DFT results

Task: estimate the DFT (r2SCAN) result for tetragonal Ca4O5Zn (space group I4, no. 79) (remark: signs depend on the cell's orientation).
Answer: 33 component of the linear electro-optic tensor r -3.09 pm/V, 51 component of the linear electro-optic tensor r 0.23 pm/V, 41 component of the linear electro-optic tensor r 0.03 pm/V and 13 component of the linear electro-optic tensor r 0.02 pm/V